Computed values

Within DFT (r2SCAN), an O atom (bonded to 1 In and 2 Ga; 2.09 Å from the defect) at an O vacancy (charge +2; the missing O was bonded to 2 In and 1 Zn; nearest metals In at 2.2 Å, In at 2.5 Å, Zn at 2.7 Å, Ga at 3.4 Å and Ga at 3.5 Å) in amorphous mixed oxide of indium, gallium and zinc in the atomic proportions 1:3:2 (remark: such values missed their lab check; a learned potential made the glass; includes a lasting rearrangement of the glass) is found to have a ¹⁷O C_Q of 4.84 MHz and an electric-field-gradient (EFG) asymmetry η of 0.49.

Within DFT (r2SCAN), an O atom (bonded to 3 In and 1 Ga; 3.89 Å from the defect) at interstitial H (charge -1; as H on metal; nearest metals In at 1.8 Å, In at 2.1 Å, Zn at 2.5 Å, Ga at 2.5 Å and Zn at 3.2 Å) in amorphous In-Ga-Zn oxide (In:Ga:Zn = 4:2:3) (remark: not checked against measurements; a learned potential made the glass; usually not the lowest form at this charge; without the cell's charged background, about 0.2 eV higher per unit of positive charge; with the core hole its sign may differ) is found to have an initial-state O 1s core-level binding energy shift relative to the O average in the defect-free film of 0.30 eV and an initial-state oxygen 1s core-electron binding energy minus that of the same atom without the defect of 0.03 eV.

the gas-phase reaction Rh(acac)3 + H2 → RhH(acac)2 + Hacac (acac: acetylacetonato) was studied in ωB97M(2)//PBE0-D3(BJ) (remark: not checked against measurements; oxidative addition wasn't searched), where its one-step enthalpic barrier at 298 K, measured from the isolated reactants equals 166.5 kJ/mol.

the formation of 2 carbon adatoms from surface-bound C2 on the Si-terminated (10-12) facet of NbSi2 was studied in rev-vdW-DF2 (remark: the saddle has no imaginary mode on a rigid slab), where its C–C separation in the transition state of the bond undergoing scission equals 2.41 Å, its q_ads(TS), net Bader charge equals -3.43 e and its ΔZPE‡ (forward) equals -0.05 eV.

Cd on Ga's site in zinc-blende GaAs (F-43m) (charge -1, no free-carrier scattering) was studied in PBEsol (partly with r2SCAN force constants) + T-matrix and Boltzmann transport (remark: the same calculation in r2SCAN missed its lab check on dopants that give free carriers; the defect's scattering is probably a little low), where its defect concentration giving Δκ_L/κ_L,0 = −10% at room temperature equals 1e+19 cm⁻³ and its defect concentration giving Δκ_L/κ_L,0 = −50% at room temperature equals 3.1e+20 cm⁻³.

Within transition-state theory on r2SCAN+rVV10, the etch step CCl4(g) → CCl2 (on 1 O) + 2 Cl (each on 1 Ti) (CCl4 breaking its C-Cl bond) on bare r-TiO2(110) (r = rutile) (surface unit cell of 1.15 nm²) (remark: not checked against measurements; sensitive to the slab's thickness; the saddle may be that of another motion) is found to have a log10 of the rate per vacant site in s⁻¹ for barrier crossing from the gas phase, 1 Torr and 250 °C of -2.6, a log10 of the rate per vacant site in s⁻¹ for barrier crossing from the gas phase, 1 Torr and 600 °C of -0.6, a lg(k/s⁻¹) at 25 °C, reactant already adsorbed of -6.3, a lg(k/s⁻¹) at 250 °C, reactant already adsorbed of 2.0 and a lg(k/s⁻¹) at 600 °C, reactant already adsorbed of 6.4.

Ruddlesden-Popper Sr3Ti2O7 with 1 K for Sr and 1 Ta for Ti in 2 formula units (lowest arrangement found, stress-free, space group Amm2, the ideal Ruddlesden-Popper cell's axes a ≤ b) was studied in PBEsol on r2SCAN+rVV10 geometries (remark: this method missed its lab check), where its electronic dielectric constant along a equals 5.22, its clamped-ion permittivity along the b axis equals 5.22 and its optical dielectric constant along the c axis equals 4.86.

Within rev-vdW-DF2, Ti(CH3CH(CH2)CH3)Cl3 adsorbed on Al-terminated γ-TiAl(110) is found to have a shortest adsorbate-surface Ti-Ti bond length of 2.74 Å, a nearest-neighbour Ti_ads–Al_surf distance of 2.75 Å, a nearest-neighbour C_ads–Al_surf distance of 2.18 Å, a nearest-neighbour Cl_ads–Al_surf distance of 2.33 Å, a length of the Ti–C bond in the adsorbed state of 2.38 Å and a length of the longest C-C bond within the adsorbed species of 1.55 Å.